First-principles data

Q: What does PET-OMat-S (machine-learned potential) give for Ta5VC6 (P-3m1, trigonal)?
A: The E_f is -0.60 eV atom⁻¹.

Task: estimate the SOGGA result for LaAu4In (F-43m, cubic) (remark: without LO-TO splitting).
Answer: top zone-centre optical mode 204 cm-1

Q: What does r2SCAN give for YSH (P6_3/mmc, hexagonal) (+2% biaxial strain parallel to (11-20), zero out-of-plane strain)?
A: The ΔE vs. the undeformed cell is 8.515 meV per atom and the average in-plane normal stress (+ tensile, − compressive) is 4.277 GPa.

Task: estimate the vdW-DF2 result for ordered Sr0.5Ca0.5SnTe2 (P2/m, monoclinic).
Answer: directionally averaged hole effective mass (harmonic mean) 0.284 m_e

Q: What does PBEsol give for Ba3SiSe4O (R3m, rhombohedral)?
A: The electron band mass is 0.67 m_e.

Q: What does SCAN+rVV10 give for ordered Y2Se2.5S0.5 (P-1, triclinic)?
A: The calculated E_g (direct) is 1.831 eV.

Q: What does r2SCAN give for Ni4Se3O (I-42m, tetragonal)?
A: The density of states within about 0.4 eV of the Fermi energy is 0.807 states/eV per atom and the largest normal-mode wavenumber at the simulation cell's Brillouin-zone center is 418.7 cm-1.

Q: What does HSE06 give for Pt2AgZn (P4/mmm, tetragonal)?
A: The wavenumber of the lowest-lying optical phonon at the Brillouin zone centre (negative if imaginary) is 73.71 cm-1.